Calculated properties

LAK predicts that Al1 Ge1 Ru2 [P4/mmm, no. 123] has a density of states within about 0.4 eV of the Fermi level of 0.443 states/eV per atom.
DFT (LDA) predicts that IrPb [Cmcm] has a density of states within about 0.4 eV of the Fermi level of 0.572 states/eV per atom.
DFT (LDA) gives Rh1 S2 Te1 [C2/m, no. 12] a density of states within about 0.4 eV of the Fermi level of 0.333 states/eV per atom.
OFR2 predicts that NiSn [P63/mmc] has a density of states within about 0.4 eV of the Fermi level of 0.505 states/eV per atom.
MVS gives L10 PtMn (+1.6% uniaxial strain along [001]) (remark: doubtful: the run may have ended in a false, metastable or unconverged electronic or spin state) a density of states within about 0.4 eV of the Fermi level of 0.345 states/eV per atom and a largest spin moment on one atom of 4.110 μB. When unstrained PtMn (tetragonal, P4/mmm) is measured, the ordered moment is 4.3 μB (for Mn, 290 K).
WC gives Rh1 Ru1 Zr4 [P4/mmm, no. 123] a density of states within about 0.4 eV of the Fermi level of 0.892 states/eV per atom.
r2SCAN-L predicts that Al1 Mg1 [Cmmm, no. 65] (on the lattice of MgZn) has a density of states within about 0.4 eV of the Fermi level of 0.359 states/eV per atom.
OFR2 gives P1 S3 Sb2 Sc6 [C2/m, no. 12] (on the lattice of Sc6As2PS3) a density of states within about 0.4 eV of the Fermi level of 0.387 states/eV per atom.